Relaxed structures from a DFT study of F on Te's site next to a vacancy of Cd in CdTe (F-43m)

They can include metastable forms, forms that only their symmetry keeps from distorting, and reference structures, such as a clean host or a free molecule. Many lattices were held, and may come from another functional. Learned potentials proposed many of the starting structures, and made any amorphous part.

A supercell with the defect (107 Cd, 1 F and 107 Te atoms, charge +1), relaxed in r2SCAN:
215
Lattice="0 0 19.6721 0 19.6724 0 -19.6724 0 0" pbc="T T T"
Cd -16.359 3.286 0.02
Cd -3.295 3.315 0.022
Cd -9.838 9.838 0.003
Cd -3.293 9.822 0.03
Cd -13.121 13.116 0.016
Cd -6.539 13.123 0.009
Cd -16.395 9.852 0.057
Cd -16.273 16.456 0.215
Cd -3.438 16.548 0.212
Te -4.939 1.642 1.605
Te -8.192 4.946 1.645
Te -1.622 4.916 1.641
Te -18.036 8.185 1.647
Te -11.503 8.226 1.65
Te -8.176 11.463 1.633
Te -11.417 14.722 1.618
Te -8.187 18.041 1.631
Te -14.463 18.087 1.585
F -2.668 18.086 1.588
Te -17.951 1.599 1.705
Te -11.421 1.688 1.651
Te -14.741 4.925 1.651
Te -4.917 8.179 1.653
Te -1.701 11.461 1.741
Te -14.826 11.565 1.679
Te -4.936 14.726 1.717
Te -17.983 15.416 2.27
Cd -3.44 19.462 3.125
Cd -16.273 19.458 3.217
Cd -9.805 0.013 3.281
Cd -13.146 3.237 3.288
Cd -19.663 3.27 3.263
Cd -6.559 3.29 3.274
Cd -16.391 6.551 3.289
Cd -9.873 6.557 3.282
Cd -3.25 6.569 3.29
Cd -6.559 9.825 3.289
Cd -19.606 9.854 3.307
Cd -13.165 9.875 3.278
Cd -9.819 13.079 3.289
Cd -12.975 16.377 3.296
Cd -6.614 16.368 3.305
Cd -16.361 13.277 3.385
Cd -3.249 13.206 3.462
Te -17.983 17.402 4.256
Te -1.707 1.508 4.722
Te -1.497 14.912 4.759
Te -14.81 1.561 4.893
Te -8.174 1.648 4.926
Te -18.057 4.91 4.91
Te -11.504 4.896 4.916
Te -4.901 4.916 4.9
Te -14.771 8.205 4.922
Te -8.19 8.162 4.916
Te -1.623 8.221 4.919
Te -11.442 11.421 4.92
Te -18.029 11.55 4.925
Te -4.93 11.459 4.937
Te -4.936 17.955 4.946
Te -14.528 14.702 4.97
Te -8.217 14.72 4.952
Te -11.416 18.055 4.951
Cd -16.361 16.287 6.395
Cd -3.278 3.215 6.465
Cd -16.395 3.276 6.508
Cd -16.412 9.87 6.537
Cd -0.134 13.191 6.481
Cd -3.248 16.21 6.466
Cd -6.54 19.662 6.55
Cd -9.846 3.271 6.552
Cd -6.546 6.537 6.561
Cd -13.13 6.553 6.551
Cd -0.017 6.562 6.564
Cd -9.813 9.788 6.571
Cd -3.282 9.837 6.576
Cd -6.565 13.083 6.589
Cd -9.819 16.382 6.593
Cd -13.121 19.656 6.557
Cd -12.994 13.019 6.654
Cd -0.412 0.278 6.843
Te -1.651 4.864 8.147
Te -18.029 14.748 8.123
Te -14.826 17.993 8.108
Te -18.034 1.616 8.168
Te -11.488 1.629 8.19
Te -4.888 1.625 8.18
Te -14.776 4.896 8.178
Te -8.199 4.906 8.192
Te -18.037 8.204 8.182
Te -11.488 8.178 8.203
Te -4.914 8.18 8.201
Te -8.208 11.448 8.224
Te -14.757 11.457 8.215
Te -1.633 11.482 8.191
Te -4.929 14.735 8.213
Te -1.701 17.931 8.211
Te -8.177 18.039 8.21
Te -11.442 14.752 8.251
Cd -13.124 3.271 9.825
Cd -6.541 3.272 9.813
Cd 0 3.286 9.835
Cd -3.264 6.535 9.814
Cd -16.399 6.561 9.812
Cd -9.835 6.55 9.837
Cd 0 9.839 9.833
Cd -16.412 13.135 9.802
Cd -3.282 13.096 9.835
Cd -19.606 16.366 9.818
Cd -13.165 16.394 9.797
Cd -6.559 16.383 9.847
Cd -16.395 19.615 9.821
Cd -9.838 19.669 9.835
Cd -13.119 9.821 9.851
Cd -6.547 9.82 9.852
Cd -9.813 13.101 9.884
Cd -3.293 19.642 9.851
Te -14.781 1.624 11.446
Te -11.503 18.022 11.446
Te -8.191 1.644 11.459
Te -1.636 1.629 11.465
Te -18.033 4.917 11.467
Te -11.492 4.916 11.467
Te -4.913 4.915 11.464
Te -14.774 8.192 11.48
Te -8.2 8.188 11.484
Te -1.648 8.203 11.469
Te -18.037 11.49 11.468
Te -11.488 11.469 11.494
Te -4.914 11.471 11.492
Te -14.771 14.751 11.468
Te -8.189 14.757 11.51
Te -1.623 14.753 11.452
Te -18.036 18.026 11.487
Te -4.917 18.02 11.493
Cd -19.666 0.01 13.117
Cd -13.121 0.003 13.089
Cd -6.559 0.008 13.102
Cd -16.395 3.272 13.108
Cd -9.831 3.29 13.092
Cd -3.277 3.282 13.103
Cd -13.124 6.561 13.111
Cd -6.543 6.559 13.113
Cd 0 6.573 13.1
Cd -9.835 9.835 13.121
Cd -16.399 9.86 13.111
Cd -3.263 9.858 13.137
Cd -13.13 13.12 13.119
Cd -6.546 13.112 13.135
Cd -0.018 13.108 13.11
Cd -16.391 16.384 13.121
Cd -9.873 16.39 13.115
Cd -3.25 16.382 13.103
Te -4.917 1.647 14.745
Te -11.487 1.652 14.724
Te -14.771 4.927 14.745
Te -8.199 4.928 14.744
Te -1.641 4.933 14.739
Te -14.741 18.021 14.747
Te -8.192 18.027 14.726
Te -18.023 1.629 14.77
Te -18.033 8.205 14.755
Te -11.492 8.205 14.756
Te -4.913 8.208 14.758
Te -14.776 11.495 14.777
Te -8.199 11.48 14.766
Te -1.651 11.525 14.808
Te -18.057 14.762 14.762
Te -11.504 14.756 14.776
Te -4.901 14.772 14.756
Te -1.623 18.031 14.757
Cd -9.826 0.011 16.333
Cd -19.666 3.311 16.361
Cd -13.111 3.304 16.368
Cd -6.558 3.293 16.38
Cd -16.395 6.564 16.4
Cd -9.831 6.58 16.382
Cd -3.277 6.569 16.39
Cd -13.124 9.847 16.401
Cd 0 9.838 16.386
Cd -6.542 9.859 16.4
Cd -9.846 13.12 16.401
Cd -16.395 13.165 16.396
Cd -19.664 16.408 16.403
Cd -13.145 16.384 16.434
Cd -6.559 16.398 16.382
Cd -3.297 19.649 16.357
Cd -16.359 19.652 16.387
Cd -3.278 13.207 16.457
Te -14.74 1.657 18.016
Te -8.232 1.673 17.999
Te -1.681 1.67 18.001
Te -18.022 4.902 18.043
Te -11.487 4.948 18.02
Te -4.917 4.927 18.026
Te -14.781 8.226 18.048
Te -8.191 8.213 18.028
Te -1.636 8.207 18.043
Te -11.488 11.482 18.043
Te -4.888 11.491 18.047
Te -8.175 14.746 18.024
Te -11.421 18.021 17.983
Te -4.939 18.066 18.031
Te -18.034 11.505 18.057
Te -14.81 14.78 18.111
Te -17.952 17.967 18.073
Te -1.707 14.95 18.165
Cd -19.328 0.343 19.329
Cd -0.412 12.83 19.395
Cd -6.605 0.042 19.63
Cd -12.953 0.106 19.566
Cd -9.826 3.338 19.66
Cd -19.666 6.555 19.661
Cd -13.121 6.584 19.669
Cd -6.559 6.571 19.664
Cd -9.805 16.391 19.66
